First-principles data

## Ge3Si in P3m1, No. 156, (11-20) face, film thickness: 7.9 Å, termination: H
GGA-PBEsol results
ionization energy: 4.7 eV

## PdNiSi2 in Pmn2_1, No. 31, (010) face, slab thickness = 10.7 Å
vdW-DF results
work function: 4.7 eV

## AuCu3-type ScIn3, (111) face, slab thickness = 5.1 Å
GGA-PBEsol results
work function: 3.8 eV

## Ga2TeSe in P3m1, No. 156, two-dimensional crystal, 1L nanosheet
r²SCAN results
remark: doubtful: it includes the strain energy of another functional's geometry
formation energy: -0.5 eV atom⁻¹